Calculated properties

## monoclinic Zn<sub>2</sub>CdMgTeSe<sub>3</sub> [No. 8], +2.25% shear strain between [010] and [001]
PBEsol results
strain energy per atom: 0.862 meV per atom
tangential stress: 0.471 GPa

## monoclinic Al<sub>5</sub>GaP<sub>5</sub>As [No. 8], +2% biaxial strain in the (001) plane, other dimensions held
r2SCAN+D3(BJ) results
strain energy per atom: 10.90 meV per atom
mean in-plane stress σ<sub>∥</sub> (positive = tensile): 4.062 GPa

## Al4P3As [P-4m2], -0.8% uniaxial strain along [100]
OFR2 results
strain energy per atom: 0.565 meV per atom
applied uniaxial stress (σ > 0 for tension): -0.998 GPa

## monoclinic HgCu<sub>2</sub>SiSeS<sub>2</sub>Te [No. 8], -1.5% uniaxial strain along [100], other dimensions held
PBEsol results
strain energy per atom: 2.002 meV per atom
applied uniaxial stress (σ > 0 for tension): -1.996 GPa

## Ba3SrHf4O12 [Amm2], +3.6% biaxial strain in the (001) plane
r2SCAN results
remark: doubtful
strain energy per atom: 35.79 meV per atom
mean in-plane stress σ<sub>∥</sub> (positive = tensile): 10.71 GPa

## hexagonal GaPt<sub>2</sub>Hf [No. 194], -0.75% biaxial strain in the (11-20) plane
PET-OMAD-S (machine-learned potential) results
strain energy per atom: 1.760 meV per atom
mean in-plane stress σ<sub>∥</sub> (positive = tensile): -2.232 GPa

## Pt2Mo-type Ni<sub>2</sub>V, +0.8% biaxial strain in the (010) plane
MACE-MPA-0 (machine-learned potential) results
strain energy per atom: 0.886 meV per atom
mean in-plane stress σ<sub>∥</sub> (positive = tensile): 1.490 GPa

## InAlWO6 [P-31c], +1% biaxial strain in the (0001) plane
PBEsol results
strain energy per atom: 2.492 meV per atom
mean in-plane stress σ<sub>∥</sub> (positive = tensile): 3.598 GPa

## monoclinic NbOClBr<sub>2</sub> [No. 5], -2.4% uniaxial strain along [100], other dimensions held
rVV10 results
strain energy per atom: 1.399 meV per atom
applied uniaxial stress (σ > 0 for tension): -0.783 GPa

## Al3NPAs [P3m1], +1% uniaxial strain along [1-100]
PET-OMAD-S (machine-learned potential) results
strain energy per atom: 0.376 meV per atom
applied uniaxial stress (σ > 0 for tension): 0.721 GPa

## high-temperature tetragonal NbPO<sub>5</sub>, +1.6% biaxial strain in the (100) plane, other dimensions held
r2SCAN+D3(BJ)-ATM results
strain energy per atom: 5.098 meV per atom
mean in-plane stress σ<sub>∥</sub> (positive = tensile): 4.027 GPa

## monoclinic In<sub>4</sub>BAs<sub>2</sub>PSb<sub>2</sub> [No. 8], -1.6% biaxial strain in the (001) plane
r2SCAN+D3(BJ)-ATM results
strain energy per atom: 4.773 meV per atom
mean in-plane stress σ<sub>∥</sub> (positive = tensile): -1.831 GPa